| Formula | Space group | Functional | Result |
|---|---|---|---|
| LiNi3Ge | Cmcm | r2SCAN | imaginary part of the dielectric constant due to interband transitions at 0.5 eV 77; imaginary part of the dielectric constant due to interband transitions at 0.75 eV 41; imaginary part of the dielectric constant due to interband transitions at 1 eV 30; imaginary part of the dielectric constant due to interband transitions at 1.25 eV 25; imaginary part of the dielectric constant due to interband transitions at 1.5 eV 20; imaginary part of the dielectric constant due to interband transitions at 2 eV 16 |
| Tm2Au | No. 62 | r2SCAN | Bader volume averaged over Tm sites 18.3 Å³; Bader volume averaged over Au sites 37.6 Å³ |
| MgCrVS4 | No. 74 | r2SCAN shifted to the HSE06 gap | index of refraction for a-polarized light (589 nm) 2.55; refractive index for 589 nm light polarised parallel to the b-axis 2.81; refractive index nc at 589 nm 2.92 |
| Hf2WRu5B2 | No. 127 | r2SCAN | ρλ along the worst axis 50.7 ×10⁻¹⁶ Ω m² |
| TlAgAu2F8 | No. 82 | r2SCAN | energy separation between the two highest valence bands 0.03 eV |
| MoTe2Se2Br | No. 2 | r2SCAN+rVV10 | electric field gradient Vzz at Mo 1.66 ×10²¹ V/m²; asymmetry parameter of the electric field gradient at Mo 0.73; Mo quadrupolar coupling constant CQ (absolute value) 0.881 MHz; highest nuclear quadrupole resonance frequency of molybdenum 0.244 MHz; electric field gradient Vzz at Br 20.3 ×10²¹ V/m²; asymmetry parameter of the electric field gradient at Br 0.87 |
| Ca4Ag5Zn2 | No. 10 | r2SCAN | electric field gradient Vzz at Zn 4.01 ×10²¹ V/m²; asymmetry parameter of the electric field gradient at Zn 0.29; Zn quadrupolar coupling constant CQ (absolute value) 11.8 MHz; highest nuclear quadrupole resonance frequency of zinc 3.49 MHz |
| BaSrMgTe3 | Pnma | r2SCAN+rVV10 | K0 33 GPa |
| SrNi2Al9 | No. 141 | r2SCAN | Ni quadrupolar coupling constant CQ (absolute value) 3.17 MHz; highest nuclear quadrupole resonance frequency of nickel 1.62 MHz |
| MnNiAs | No. 62 | r2SCAN | Ni quadrupolar coupling constant CQ (absolute value) 5.35 MHz; highest nuclear quadrupole resonance frequency of nickel 2.68 MHz; electric field gradient Vzz at As 2.86 ×10²¹ V/m²; asymmetry parameter of the electric field gradient at As 0.20; As quadrupolar coupling constant CQ (absolute value) 21.5 MHz; highest nuclear quadrupole resonance frequency of arsenic 10.8 MHz |
| Fe3InSn5 | No. 191 | r2SCAN | absolute local spin moment on Fe including SOC 2.63 Bohr magnetons; net spin moment with SOC 7.26 μB per formula unit |
| LaYCu2Ga2 | No. 164 | r2SCAN | ε′(633 nm) -5.0; Im(ε) at 633 nm 12 |
| C4H4N6S2 | No. 15 | r2SCAN+rVV10 | energy above the ground-state hull 221 meV per atom; crystal binding energy relative to isolated atoms 4.63 eV atom⁻¹; density 1.85 g/cm³ |
| Mo2Rh3Zn | No. 123 | r2SCAN | imaginary part of the dielectric constant due to interband transitions at 0.5 eV 47; imaginary part of the dielectric constant due to interband transitions at 0.75 eV 40; imaginary part of the dielectric constant due to interband transitions at 1 eV 40; imaginary part of the dielectric constant due to interband transitions at 1.25 eV 39; imaginary part of the dielectric constant due to interband transitions at 1.5 eV 46; imaginary part of the dielectric constant due to interband transitions at 2 eV 36 |
| V3CrMn2 | No. 123 | r2SCAN | imaginary part of the dielectric constant due to interband transitions at 3 eV 29; imaginary part of the dielectric constant due to interband transitions at 5 eV 10 |
| BaGa2I8 | C2/m | r2SCAN+rVV10 | energy above the ground-state hull 38 meV per atom; crystal binding energy relative to isolated atoms 2.75 eV atom⁻¹; density 4.48 g/cm³; DFT+SOC formation energy -0.926 eV atom⁻¹ |
| Li2MnWO6 | R3 | HSE06 | calculated minimum direct energy gap 2.81 eV; calculated fundamental gap including spin–orbit effects 2.69 eV |
| Zn4InAs3 | No. 166 | r2SCAN | Bader volume averaged over Zn sites 15.5 Å³; Bader volume averaged over In sites 27.4 Å³; Bader volume averaged over As sites 26.9 Å³ |
| Mg2CrH6 | No. 225 | r2SCAN | cell volume per atom 8.0 A^3/atom |
| LiHBrCl | No. 8 | r2SCAN + SOC | valence-band spin-orbit splitting ΔSO 0.46 eV; hole-band spin splitting 0.00 meV; conduction-band spin splitting 0.00 meV |
| UWC2 | No. 62 | r2SCAN | partial DOS of U 6d states at EF per eV and U atom 0.15; partial DOS of U 5f states at EF per eV and U atom 1.50; partial DOS of W 5d states at EF per eV and W atom 0.38; partial DOS of C 2p states at EF per eV and C atom 0.085 |
| FeTaSe2 | No. 14 | r2SCAN+rVV10 | partial DOS of Fe 3d states at EF per eV and Fe atom 0.12; partial DOS of Ta 5d states at EF per eV and Ta atom 0.37; partial DOS of Se 4p states at EF per eV and Se atom 0.045 |
| SiNF | No. 31 | r2SCAN+rVV10 | G 56.4 GPa; elastic modulus 138 GPa; Poisson ratio (ν) 0.22; density 3.01 g/cm³; bulk modulus B 47.6 GPa; universal anisotropy 7.3 |
| PbCuAs2O7 | No. 14 | HSE06 | calculated band gap Eg 3.91 eV |